Computed values

* CaTa2O6 (space group Pbcn): r²SCAN ΔHf -3.3 eV/atom